DFT results

1. Sc3Hf4Zr (Pmm2): r2SCAN meta-GGA worst-axis ρ$_{0λ}$ 26.1 ×10⁻¹⁶ Ω m²
2. BaZrSiO$_5$ (C2/c): r2SCAN meta-GGA electron density-of-states effective mass 1.4 m_e, effective density of states in the conduction band at 300 K 4.1e+19 cm^-3, energy offset of the second conduction band from the first 0.34 eV, valence-band hole effective mass 2.9 m_e, density of states effective mass of holes 7.2 m_e, effective density of states in the valence band at 300 K 4.9e+20 cm^-3
3. NpRh2Si2 (I4/mmm), 237Np Mössbauer spectrum: r2SCAN meta-GGA chemical isomer shift of neptunium with respect to NpAl$_2$ 12 mm/s
4. MgPd2Cu (Fm-3m): r2SCAN meta-GGA bulk elastic modulus 137 GPa
5. Ca$_3$Ag$_4$Zn$_2$ (C2/m): r2SCAN meta-GGA (remark: metallic, and in good metals electrons carry most of the heat) K/G 2.84, longitudinal speed of sound 3.66 km s⁻¹, transverse acoustic velocity 1.79 km s⁻¹, average elastic wave velocity v$_m$ 2.01 km s⁻¹, Debye temperature 212 K, theoretical minimum κ$_L$ 0.50 W/mK
6. Ta2Nb3Mo4 (P-3m1): r2SCAN meta-GGA average Bader charge of Ta 0.42 e, average Bader charge of Nb 0.50 e, average Bader charge of Mo -0.59 e
7. EuLu$_2$Te$_4$ (P2/m): HSE06 hybrid DFT calculated electronic band gap 0.82 eV
8. YCuSi (P6$_3$/mmc): r2SCAN meta-GGA V$_{zz}$ at the Y nucleus -1.44 ×10²¹ V/m², η$_Q$(Y) 0.00, V$_{zz}$ at the Cu nucleus 7.30 ×10²¹ V/m², η$_Q$(Cu) 0.00, Cu NQCC (absolute value) 38.8 MHz, highest nuclear quadrupole resonance frequency of copper 19.4 MHz
9. ScPd$_2$Ga (P6$_3$/mmc): r2SCAN meta-GGA wavelength of the dip in reflectivity 560 nm, R at the reflectance dip 34 %
10. Sr$_2$CuAu$_4$Ge$_3$ (P-4m2): r2SCAN meta-GGA Ge 4p orbital occupancy per atom 3.4, normalized first moment of the occupied Ge 4p projected density of states about E$_F$ -3.18 eV
11. CuAg$_2$ (P4/nmm): r2SCAN meta-GGA Cu-3d N(E$_F$) per eV per Cu atom 0.086, Ag-4d N(E$_F$) per eV per Ag atom 0.040
12. Nd(NO3)(SO4)·3H2O (P21/m): r2SCAN+rVV10 shifted to the HSE06 gap long-wavelength refractive index 1.62, high-frequency dielectric constant 2.63, refractive index at a wavelength of 589 nm 1.64, long-wavelength birefringence 0.125, refractive-index anisotropy at 589 nm 0.135, Abbe's number 57
13. SrCrFeP2 (I-4m2): r2SCAN meta-GGA on-site magnetic moment m_Cr 2.70 μ_B, on-site magnetic moment m_Fe -2.82 μ_B, on-site magnetic moment m_P -0.09 μ_B
14. Li$_2$In(HPO$_4$)(PO$_4$) (P2$_1$): r2SCAN meta-GGA electron density-of-states effective mass 0.60 m_e, effective density of states in the conduction band at 300 K 1.2e+19 cm^-3, energy offset of the second conduction band from the first 1.35 eV, valence-band hole effective mass 6.8 m_e, density of states effective mass of holes 13 m_e, effective density of states in the valence band at 300 K 1.2e+21 cm^-3
15. Mg(NO3)2 (Pa-3): HSE06 hybrid DFT calculated electronic band gap 5.95 eV
16. InGaRhS$_4$ (Imma): r2SCAN meta-GGA cell volume per atom 19.8 Å³ per atom